| Formula | Case | Functional | Net spin on the atom (in its Voronoi cell) [electrons] |
|---|---|---|---|
| silicon-I | V_Si-Ga_Si pair, charge -1, spin 1, about C3v symmetry, nucleus: Ga with 3 Si at 2.39 Å, part of the defect, 3.73 Å from the atom with the most spin | r2SCAN on HSE06 geometries | -0.011 |